Simulation summary

Formula; Symmetry; Method; Result
AuHf4N2S; P-6m2; DFT (r2SCAN); "5d-projected electron count per Au site in the occupied bands 9.5; occupied Au 5d band center relative to the Fermi level -4.89 eV; 5d-projected electron count per Hf site in the occupied bands 2.7; occupied Hf 5d band center relative to the Fermi level -3.60 eV; 2p-projected electron count per N site in the occupied bands 4.1; occupied N 2p band center relative to the Fermi level -5.95 eV"
Ir5Ga2Si; Pbam; DFT (r2SCAN); "3p-projected electron count per Si site in the occupied bands 2.7; occupied Si 3p band center relative to the Fermi level -5.39 eV"
Fe₃Sr₈N₈; C2/m; DFT (r2SCAN); "3d-projected electron count per Fe site in the occupied bands 6.3; occupied Fe 3d band center relative to the Fermi level -3.59 eV; 2p-projected electron count per N site in the occupied bands 4.5; occupied N 2p band center relative to the Fermi level -3.35 eV"
CuLaO₃; P2₁/c; DFT (r2SCAN); "5d-projected electron count per La site in the occupied bands 1.1; mean energy of the filled lanthanum 5d states measured from the valence band edge -2.67 eV; 4f-projected electron count per La site in the occupied bands 0.2; mean energy of the filled lanthanum 4f states measured from the valence band edge -1.68 eV; 3d-projected electron count per Cu site in the occupied bands 9.0; mean energy of the filled copper 3d states measured from the valence band edge -2.96 eV"
AlCu₂SeS₂; Cc; DFT (r2SCAN); "3d-projected electron count per Cu site in the occupied bands 9.6; occupied Cu 3d band center relative to the Fermi level -2.15 eV; 3p-projected electron count per Al site in the occupied bands 1.6; 4p-projected electron count per Se site in the occupied bands 4.8; occupied Se 4p band center relative to the Fermi level -3.25 eV; 3p-projected electron count per S site in the occupied bands 4.8"
ZrZnIn; C2/m; DFT (r2SCAN); "4d-projected electron count per Zr site in the occupied bands 3.3; occupied Zr 4d band center relative to the Fermi level -1.46 eV; 3d-projected electron count per Zn site in the occupied bands 9.9; occupied Zn 3d band center relative to the Fermi level -7.42 eV; 5s-projected electron count per In site in the occupied bands 1.2; occupied In 5s band center relative to the Fermi level -6.00 eV"
BiXeF7; P21/c; r2SCAN+rVV10; "2p-projected electron count per F site in the occupied bands 5.5; mean energy of the filled fluorine 2p states measured from the valence band edge -2.07 eV"
AgCa₂; C2/m; DFT (r2SCAN); "4d-projected electron count per Ag site in the occupied bands 9.9; occupied Ag 4d band center relative to the Fermi level -5.14 eV"
InRuLa₄; F4̄3m; DFT (r2SCAN); "5d-projected electron count per La site in the occupied bands 2.2; occupied La 5d band center relative to the Fermi level -1.48 eV; 4f-projected electron count per La site in the occupied bands 0.2; occupied La 4f band center relative to the Fermi level -1.32 eV; 4d-projected electron count per Ru site in the occupied bands 7.4; occupied Ru 4d band center relative to the Fermi level -2.07 eV"
Pt₃RhLa₂P₄; P4̄m2; DFT (r2SCAN); "5d-projected electron count per Pt site in the occupied bands 8.8; occupied Pt 5d band center relative to the Fermi level -4.48 eV; 3p-projected electron count per P site in the occupied bands 3.5; occupied P 3p band center relative to the Fermi level -4.72 eV"
PuFeCaO₆; P3̄1c; r2SCAN+U; "2p-projected electron count per O site in the occupied bands 4.7; mean energy of the filled oxygen 2p states measured from the valence band edge -2.44 eV"
C₁₁H₁₅LaO₁₀; P1̄; r2SCAN+rVV10; "2p-projected electron count per C site in the occupied bands 2.5; mean energy of the filled carbon 2p states measured from the valence band edge -5.22 eV; 2p-projected electron count per O site in the occupied bands 4.7; mean energy of the filled oxygen 2p states measured from the valence band edge -4.10 eV"
In5Sn; C2/m; DFT (r2SCAN); "5s-projected electron count per In site in the occupied bands 1.3; occupied In 5s band center relative to the Fermi level -4.79 eV; 5p-projected electron count per In site in the occupied bands 1.7; occupied In 5p band center relative to the Fermi level -3.43 eV; 5s-projected electron count per Sn site in the occupied bands 1.5; occupied Sn 5s band center relative to the Fermi level -6.68 eV"
SnAu₃P₇; P2₁/m; DFT (r2SCAN); "5d-projected electron count per Au site in the occupied bands 9.6; mean energy of the filled gold 5d states measured from the valence band edge -5.12 eV; 5s-projected electron count per Sn site in the occupied bands 1.5; mean energy of the filled tin 5s states measured from the valence band edge -8.14 eV; 5p-projected electron count per Sn site in the occupied bands 2.5; mean energy of the filled tin 5p states measured from the valence band edge -4.55 eV"
V₃NaCl₈; R3̄m; r2SCAN+U+rVV10; "3d-projected electron count per V site in the occupied bands 3.5; occupied V 3d band center relative to the Fermi level -1.67 eV; 3p-projected electron count per Cl site in the occupied bands 5.5; occupied Cl 3p band center relative to the Fermi level -3.80 eV"
SnGaMn₄C₂; P6̄m2; DFT (r2SCAN); "3d-projected electron count per Mn site in the occupied bands 5.6; occupied Mn 3d band center relative to the Fermi level -3.02 eV; 4s-projected electron count per Ga site in the occupied bands 1.2; occupied Ga 4s band center relative to the Fermi level -6.74 eV; 4p-projected electron count per Ga site in the occupied bands 2.3; occupied Ga 4p band center relative to the Fermi level -3.68 eV"